HSE06 gives the (110) facet of B19 PtTi (8.2 Å film) a calculated energy gap of 0.00 eV. HSEsol gives Si2GeSn (P2/m) a calculated energy gap of 0.17 eV.